Computed values

When tetrakis(dimethylamido)hafnium adsorbed on a full inhibitor layer of 1,3-dimethylimidazol-2-ylidene (bound by IMe → C5H7N2* + ½ H2; 3.8 per nm²) on bare ruthenium(0001) (lateral cell area: 1.57 nm²) is calculated with rev-vdW-DF2//r²SCAN+rVV10 (remark: not checked against measurements), the molecular E_ads, negative for exothermic adsorption is -0.59 eV.
We ran r²SCAN+rVV10 on bis(ethylcyclopentadienyl)ruthenium adsorbed on a full inhibitor layer of 3-hexyne (bound by hexyne + H* → C6H11*; 2.5 per nm²), less one molecule per cell, on a-HfO2 with a surface OH coverage of 6.7 per nm² (lateral cell area: 1.19 nm²) (remark: not checked against measurements; crowded by its periodic images; one patch of a glass that a learned potential made) and found that its molecular E_ads, negative for exothermic adsorption is -0.99 eV.
We ran r²SCAN+rVV10 on (ethylcyclopentadienyl)(pyrrolyl)ruthenium adsorbed on a full inhibitor layer of bis(dimethylamino)dimethylsilane (bound by SiMe2(NMe2)2 + H* → SiC4H12N* + C2H7N; 2.1 per nm²) on a-SiO2 with a surface OH coverage of 4.1 per nm² (lateral cell area: 1.45 nm²) (remark: not checked against measurements; one patch of a glass that a learned potential made; the slab has a lower form) and found that its molecular E_ads, negative for exothermic adsorption is -0.68 eV.
We ran rev-vdW-DF2//r²SCAN+rVV10 on (cyclopentadienyl)tris(dimethylamido)hafnium adsorbed on a full inhibitor layer of 1,2,4-triazole (bound by triazole → C2H2N3* + ½ H2; 5.4 per nm²) on bare copper(111) (lateral cell area: 1.48 nm²) (remark: not checked against measurements) and found that its molecular E_ads, negative for exothermic adsorption is -1.19 eV.
We ran r²SCAN+rVV10 on aniline adsorbed on bare molybdenum(110) (lateral cell area: 1.12 nm²) and found that its molecular E_ads, negative for exothermic adsorption is -3.47 eV.
We ran r²SCAN+rVV10 on tetrakis(dimethylamido)hafnium adsorbed on non-crystalline Si3N4 with areal densities of 4.3 F and 4.3 NH per square nanometre (lateral cell area: 1.16 nm²) (remark: not checked against measurements; one patch of a glass that a learned potential made; the slab has a lower form) and found that its molecular E_ads, negative for exothermic adsorption is -1.39 eV.
When MoF6 adsorbed on TiN(100) (clean surface) (lateral cell area: 1.16 nm²) is calculated with optB88-vdW//r²SCAN+rVV10 (remark: not checked against measurements; a structure isn't fully relaxed), the molecular E_ads, negative for exothermic adsorption is -4.34 eV.
We ran optB88-vdW//r²SCAN+rVV10 on aniline adsorbed on a-Al2O3 with a surface OH coverage of 7.2 per nm² (lateral cell area: 1.11 nm²) (remark: not checked against measurements; one patch of a glass that a learned potential made; the slab has a lower form) and found that its molecular E_ads, negative for exothermic adsorption is -1.52 eV.
When (cyclopentadienyl)tris(dimethylamido)hafnium adsorbed on a full inhibitor layer of butanoic acid (bound by nPrCOOH → C4H7O* + O* + ½ H2; 4.0 per nm²) on bare tungsten(110) (lateral cell area: 1.48 nm²) is calculated with r²SCAN+rVV10 (remark: not checked against measurements), the molecular E_ads, negative for exothermic adsorption is -1.04 eV.